DFT results

Compound; Symmetry; Case; Theory; Remark; Result
CuCa2GaSe4; I-42m; -; PET-OMat-S (machine-learned potential); -; lowest optical-branch frequency at the BZ center (negative for an imaginary mode) 51.65 1/cm
Cd4SnSiO8; C2/m; -; GGA-PBEsol; doubtful; harmonic average of the effective mass of holes over crystal directions 1.643 m0
GeSi2; P3m1; -; GW (G₀W₀@PBE); -; computed direct gap Eg,dir 1.839 eV
TaSiC2; P63mc; P3m1 order with 50% unlike pairs; PET-OMAD-S (machine-learned potential); -; relative energy taking the P3m1 atomic ordering with 25% unlike-species pairs as zero 66.06 meV/atom